Simulation summary

[r2SCAN] Bi2Ru (space group Pnnm): length of lattice vector a = 6.219 Å, b-axis lattice constant = 6.959 Å, lattice parameter c = 3.336 Å, volumetric mass density = 11.94 g/cm3, average distance from each atom to its closest neighbor = 2.730 Å, mean nearest-neighbour (NN) distance of bismuth for a coordination number of 6 = 2.999 Å
[MACE-MPA-0 (machine-learned potential)] Co2GeMn2Si (space group P-6m2): bulk modulus B = 145 GPa